First-principles data

gas-phase dissociative ionization e⁻ + GeMeBr2 → GeBr2 + CH3⁺ + 2 e⁻ by ωB97M-V//ωB97X-D3(BJ) (remark: not checked against measurements) → minimum energy thermochemically required for the reaction at 0 K 11.02 eV
the gas-phase dissociative electron attachment e⁻ + Ni(MeCp)H → NiH⁻ + MeCp by PBE0-D3(BJ)//ωB97X-D3(BJ) (remark: not checked against measurements; a ground state's spin is unsure) → minimum energy thermochemically required for the reaction at 0 K 2.27 eV
e + Ni(CO)3(N2) → N2 + Ni(CO)3+ + 2e (dissociative ionization, gas phase) by r2SCAN-D4//ωB97X-D3(BJ) (remark: not checked against measurements; the double hybrid and the other functionals disagree) → minimum energy thermochemically required for the reaction at 0 K 9.13 eV
gas-phase dissociative electron attachment e⁻ + InMe(NH2) → InMe + NH2⁻ by ωB97M-V//ωB97X-D3(BJ) (remark: not checked against measurements) → minimum energy thermochemically required for the reaction at 0 K 0.97 eV
gas-phase ion-pair formation e⁻ + TeH(SMe) → TeH⁻ + SMe⁺ + e⁻ by r2SCAN-D4//ωB97X-D3(BJ) (remark: not checked against measurements) → minimum energy thermochemically required for the reaction at 0 K 9.10 eV
dissociative (e,2e) reaction of gas-phase NbF5(NH3) leading to neutral NbF4(NH3) and the F⁺ ion by B2GP-PLYP-D3(BJ)//ωB97X-D3(BJ) (remark: not checked against measurements) → minimum energy thermochemically required for the reaction at 0 K 22.84 eV
reaction BBr2I(g) + e⁻ → BBr2⁺(g) + I(g) + 2e⁻ by r2SCAN-D4//ωB97X-D3(BJ) (remark: not checked against measurements) → minimum energy thermochemically required for the reaction at 0 K 10.51 eV
the gas-phase dissociative electron attachment e⁻ + GeMeCl3 → GeMeCl2 + Cl⁻ by r2SCAN-D4//ωB97X-D3(BJ) (remark: not checked against measurements) → minimum energy thermochemically required for the reaction at 0 K 0.37 eV
electron-induced heterolytic cleavage NbOCl3 → NbOCl2⁺ + Cl⁻ in the gas phase by CCSD(T)//ωB97X-D3(BJ) (remark: not checked against measurements; some of this molecule's thresholds have a large triples correction) → minimum energy thermochemically required for the reaction at 0 K 9.60 eV
electron-induced heterolytic cleavage WHCl4 → WHCl3⁺ + Cl⁻ in the gas phase by PBE0-D3(BJ)//ωB97X-D3(BJ) (remark: not checked against measurements) → minimum energy thermochemically required for the reaction at 0 K 7.64 eV
electron attachment to an isolated Se(NCO)2 molecule with dissociation into neutral Se(NCO) and the NCO⁻ anion by B2GP-PLYP-D3(BJ)//ωB97X-D3(BJ) (remark: not checked against measurements) → minimum energy thermochemically required for the reaction at 0 K -1.05 eV
electron-induced heterolytic cleavage SiCl2I2 → SiCl2I⁺ + I⁻ in the gas phase by ωB97M-V//ωB97X-D3(BJ) (remark: not checked against measurements) → minimum energy thermochemically required for the reaction at 0 K 7.58 eV